Simulation summary

| Crystal | System | Method | Remark | Ga-69 isotropic HFCC [MHz] | ⁶⁹Ga principal hyperfine coupling (smallest in magnitude) [MHz] | Intermediate-magnitude principal value of the ⁶⁹Ga hyperfine tensor [MHz] | Gallium-69 principal hyperfine parameter A of largest magnitude [MHz] |
|---|---|---|---|---|---|---|---|
| a-Ga-Zn-O (cation ratio Ga:Zn = 1:1) | Ga atom (neighbours O at 1.81, 1.82, 1.85 and 1.91 Å; nearest metal Zn at 2.97 Å; 4.33 Å from the defect) at an O vacancy (charge +1; the missing O was bonded to 3 Ga; nearest metals Ga at 1.6 Å, Ga at 1.9 Å, Ga at 2.7 Å, Zn at 3.2 Å and Zn at 3.2 Å) | r2SCAN meta-GGA | not checked against measurements; a learned potential made the glass; this method's Ga and In couplings were 30 to 70% too small in two measured radicals; the isotropic part lacks core polarization; this form is never the stable one in HSE06 | 25.7 | 23.0 | 24.0 | 30.1 |